When rhombohedral Zr2Ti3N5 in R-3m (+3% biaxial strain in the (0001) plane) is calculated with MACE-MPA-0 (machine-learned potential), the energy difference ΔE with respect to the unstrained lattice is 23.86 meV per atom and the average in-plane normal stress (+ tensile, − compressive) is 11.82 GPa.
We ran HSE06@PBE on In2SeS in P-6m2 and found that its computed energy gap is 1.07 eV.